SrYAuS3 (C2/m) by MACE-MPA-0+D3(BJ) (machine-learned potential) => formation energy -1.68 eV per atom
Ti<sub>3</sub>W (Immm) by DFT (PBEsol) => formation energy 0.02 eV per atom
MgWN2 (P63/mmc) by r2SCAN meta-GGA => formation energy -1.08 eV per atom
ordered CuIn<sub>0.5</sub>Al<sub>0.5</sub>SSe (P1) by DFT (PBEsol) => formation energy -0.58 eV per atom
HfAuB4 (P6/mmm) by r2SCAN meta-GGA => formation energy -0.07 eV per atom
ordered Cd<sub>0.5</sub>Hg<sub>0.5</sub>S<sub>0.5</sub>Se<sub>0.5</sub> (R3m) by DFT (PBEsol) => formation energy -0.37 eV per atom
KMn4As3 (P4/mmm) by PET-OMat-S (machine-learned potential) (remark: doubtful: it relaxed to a cell whose proportions differ from the given one's by over 8%) => formation energy -0.23 eV per atom
CaPbTe<sub>2</sub> (P4/mmm) by r2SCAN meta-GGA => formation energy -1.21 eV per atom
Ba2Au3Se2Te2 (I4/mmm) by r2SCAN meta-GGA => formation energy -0.80 eV per atom
GaLa<sub>3</sub>O<sub>9</sub>Y<sub>2</sub> (P3m1) by HSE06 hybrid DFT => formation energy -3.17 eV per atom
ordered Sr<sub>2</sub>AsCl<sub>0.5</sub>Br<sub>0.5</sub> (P1) by WC (remark: doubtful: it includes the strain energy of another functional's geometry) => formation energy -1.83 eV per atom
MoCu8 (I4/mmm) by MS-PBEl (remark: doubtful: it includes the strain energy of another functional's geometry) => formation energy 0.17 eV per atom